Simulation summary

Al2Si9C9O4 (P3m1, No. 156) by r2SCAN+rVV10 -> energy of formation -1.03 eV/atom
Pb2ZrTiO6 (PZT 50/50) (I4mm, No. 107), (001)-oriented surface by DFT-r2SCAN (remark: may be polar) -> surface energy 1.49 J/m2
Sc2As (Ccce, No. 68) by DFT-r2SCAN -> bulk modulus 81 GPa
B82-Zr2Al (P63/mmc, No. 194), (11-24)-oriented surface by DFT-r2SCAN -> work function 3.74 eV
AgAlSnSe4 (Imma, No. 74), (100)-oriented surface by DFT-r2SCAN -> ionization energy 5.56 eV
BaFe(SO4)2 (P-1, No. 2) by r2SCAN+U -> energy of formation -2.08 eV/atom
Y6GeTe5 (P-3m1, No. 164) by r2SCAN+D4 -> volume 28.5 Å³/atom
PdSn2 (F-43m, No. 216) by r2SCAN, harmonic -> lowest optical phonon at Γ (negative if imaginary) by r2SCAN 34 cm⁻¹, highest phonon at Γ without the LO shift by r2SCAN 160 cm⁻¹, lowest phonon among the waves that double the cell (negative if imaginary) by r2SCAN 26 cm⁻¹, most imaginary phonon (negative, or 0 if there is none) by r2SCAN 0 cm⁻¹, top of the phonon spectrum by r2SCAN 160 cm⁻¹, mean phonon frequency by r2SCAN 99 cm⁻¹
Ac3MgIr (R3m, No. 160) by DFT-PBEsol -> density 9.22 g/cm³, energy above competing phases 29 meV/atom, states at Fermi level 0.96 per eV per atom
NaLiBi2Se4 (R-3m) by r2SCAN+rVV10 -> energy of formation -0.84 eV/atom
Sr4MgV3O13 (P21/m) by r2SCAN+U -> net moment 0.00 μB/atom
CdF2 (P42/mnm) by r2SCAN+rVV10 -> net moment 0.00 μB/atom
Sc4V6C9 (C2/m, No. 12) by DFT-r2SCAN -> energy of formation -0.61 eV/atom
Hf4GeB6 (P-6m2, No. 187) by DFT-r2SCAN -> density 11.19 g/cm³, cohesive energy 7.01 eV/atom, states at Fermi level 0.141 per eV per atom
Sr7GdMn8Se8O48 (P1), gap: own, wavelength: 589, thickness: 500 by r2SCAN+U with independent particles and r2SCAN+U's gap -> absorption coefficient at 589 nm 0.19 per μm, limiting solar efficiency of a film 500 nm thick 6.0 %, electronic permittivity by independent particles 4.62
Gd7HfV7SiO32 (Fmm2), (100) surface by DFT-r2SCAN -> surface energy 0.46 J/m2